DFT results

[DFT (PBEsol)] NiCu (I4₁/amd): volume per atom = 10.8 Å³/atom
[MACE-MPA-0 (machine-learned potential)] ZrCuSn (P6₃mc) (remark: without LO-TO splitting): top zone-centre optical mode = 205 cm^-1